Computed values

Calculations on LiCa3OsO6 (space group R-3c) with DFT (r2SCAN) yield a net spin moment of 0.0 Bohr magnetons per atom. With DFT (r2SCAN), we obtain for NbPt3Si (space group P-4m2) a net spin moment of 0.0 Bohr magnetons per atom. With r²SCAN+U, we obtain for cobalt metastannate (space group P63mc) (remark: the magnetic order is undecided) a net spin moment of 0.0 Bohr magnetons per atom. Calculations on W3Se5S5 (space group P21) with r²SCAN+rVV10 yield a net spin moment of 0.0 Bohr magnetons per atom. With r²SCAN+rVV10, we obtain for Pd2HfTaSe6 (space group P-1) a net spin moment of 0.0 Bohr magnetons per atom. Calculations on InAl2As3 (space group Imm2) with DFT (r2SCAN) yield a net spin moment of 0.0 Bohr magnetons per atom. With r²SCAN+rVV10, we obtain for BaSb2 (space group P21/m) a net spin moment of 0.0 Bohr magnetons per atom. With r²SCAN+rVV10, we obtain for Fr2RaSrBi2 (space group P-4m2) a net spin moment of 0.0 Bohr magnetons per atom. With DFT (r2SCAN), we obtain for Cu2GeO5 (space group P-1) a net spin moment of 0.0 Bohr magnetons per atom. With DFT (r2SCAN), we obtain for ilmenite-type ZnSnO3 (space group R-3) a net spin moment of 0.0 Bohr magnetons per atom. Calculations on CuNi4O5 (space group C2/m) with r²SCAN+U yield a net spin moment of 0.0 Bohr magnetons per atom. Calculations on NiGe3 (space group P-3m1) with DFT (r2SCAN) yield a net spin moment of 0.0 Bohr magnetons per atom. Calculations on KGaTe2 (space group I213) with hybrid DFT (HSE06) yield a net spin moment of 0.0 Bohr magnetons per atom. With DFT (r2SCAN), we obtain for InGa5N4 (space group P3m1) a net spin moment of 0.0 Bohr magnetons per atom. With r²SCAN+rVV10, we obtain for Ta2Ni5Ir2Se (space group I4/mmm) a net spin moment of 0.0 Bohr magnetons per atom. Calculations on GeSi3 (space group R-3) with DFT (r2SCAN) yield a net spin moment of 0.0 Bohr magnetons per atom. Calculations on Nb2PdSn2 (space group P63/mmc) with DFT (r2SCAN) yield a net spin moment of 0.0 Bohr magnetons per atom. Calculations on MnAlB4 (space group I-4m2) with DFT (r2SCAN) yield a net spin moment of 0.4 Bohr magnetons per atom. With r²SCAN+U, we obtain for SrCr2O4 (space group Pmmn) a net spin moment of 0.0 Bohr magnetons per atom. With DFT (r2SCAN), we obtain for CuInO (space group Pc) a net spin moment of 0.0 Bohr magnetons per atom. Calculations on LuGaO (space group Cmcm) with DFT (r2SCAN) yield a net spin moment of 0.0 Bohr magnetons per atom. With r²SCAN+rVV10, we obtain for barium chloride (space group I41/amd) a net spin moment of 0.0 Bohr magnetons per atom. Calculations on W3B (space group R-3c) with DFT (r2SCAN) yield a net spin moment of 0.0 Bohr magnetons per atom. Calculations on CoRuWTe6 (space group P63mc) with r²SCAN+rVV10 (remark: the magnetic order is undecided) yield a net spin moment of 0.1 Bohr magnetons per atom.